DFT results

When SbBO3 (#161) is calculated with r²SCAN+D4, the theoretical band-gap energy is 3.94 eV.

When Ba6Mn2PdTe3O18 (#71) is calculated with r²SCAN+U, the theoretical band-gap energy is 0.74 eV.

We ran r²SCAN on Ba2Ca2As2O (#139) and found that its theoretical band-gap energy is 0.84 eV.

We ran HSE06 on alpha-PbF2 (Pnma) and found that its theoretical band-gap energy is 5.48 eV. As measured, PbF2 (phase not stated) has a band gap of 5.8 eV (300 K).